1. SnGe4Si7 (No. 8): PET-OMat-S (machine-learned potential) G_VRH 49.45 GPa, modulus of elasticity (Hill average) 120.6 GPa, Poisson's ratio νH in the Hill approximation 0.219, empirically estimated Vickers hardness 7.468 GPa, polycrystalline longitudinal sound velocity 6.087 km s⁻¹, transverse sound velocity vt of the polycrystalline aggregate 3.650 km s⁻¹